DFT results

4H-SiC in P63mc, interstitial Fe, 4H polytype, charge -2 by hybrid DFT (HSE06) (remark: from a small supercell, whose images affect the defect strongly) -> on-site force constant of Fe along the softest direction 22.8 eV/Å², Fe self-force constant in the principal direction of intermediate stiffness 22.8 eV/Å², Fe self-force constant along the stiffest principal axis 23.5 eV/Å²